## orthorhombic BeSiAs2 [No. 31]
GGA-PBEsol results
formation energy from the elements: -0.14 eV per atom